Simulation summary

YNbSn in P4/nmm, (100) facet, 10.4 Å slab / r2SCAN / mean nearest-neighbor separation: 2.928 angstrom / film thickness t from the outermost nuclear positions: 8.780 angstrom / minimum distance between any two atoms: 2.839 angstrom
quadruple perovskite BiMn₇O₁₂ in Cm / LDA / mean density of states in a window of roughly ±0.4 eV centred on EF: 0.250 states/eV per atom / spin polarization near the Fermi level: 40.54 % / highest spin magnetic moment among all atomic sites: 4.059 μ_B
Co2Pd7Ni5 in P3m1 / SevenNet-l3i5 (machine-learned potential) / arithmetic mean of the Voigt and Reuss shear moduli: 56.13 GPa / Young's modulus (Voigt–Reuss–Hill average): 152.2 GPa / stiffness matrix element C11: 262.0 GPa / stiffness matrix element C12: 152.0 GPa / stiffness matrix element C13: 112.8 GPa / stiffness matrix element C33: 301.0 GPa
Ti₂CPb in C2/m / HSE12s / mean density of states in a window of roughly ±0.4 eV centred on EF: 0.480 states/eV per atom / arithmetic mean of the Voigt and Reuss shear moduli: 58.61 GPa / Young's modulus (Voigt–Reuss–Hill average): 153.1 GPa / Poisson's ratio (Voigt–Reuss–Hill average): 0.306 / aggregate compressional wave velocity VP: 4.976 km s⁻¹ / shear sound speed (polycrystalline): 2.631 km s⁻¹
CoGaGe in P4/nmm / r2SCAN / mean density of states in a window of roughly ±0.2 eV centred on EF: 0.310 states/eV per atom / spin polarization near the Fermi level: 10.16 % / highest spin magnetic moment among all atomic sites: 0.744 μ_B
CoAlCl6, sheet / r2SCAN+rVV10 / VBM depth below vacuum: 7.52 eV
Rh₃In in I4/mmm, (100) facet, 5.9 Å slab / HSE06 / mean density of states in a window of roughly ±0.2 eV centred on EF: 0.746 states/eV per atom
SrPbSe₂ in P4/mmm, (110) facet, 9.2 Å slab / HSE06 / EA: 3.07 eV